First-principles data

N_{i}–H_{i} in monoclinic HfO2 [P21/c] (total magnetic moment 0 μB for q = 0 and 1 μB for q = -1) was studied in DD-r²SCAN + one-dimensional multiphonon theory with HSE06 coupling (remark: a lower electronic state was found; one charge is never the lowest (negative U); the host also self-traps holes; other routes probably dominate; such values missed their lab check badly, and real capture can be far faster), where its direct multiphonon hole capture cross-section at room temperature, charge state -1 equals 5.7e-20 cm².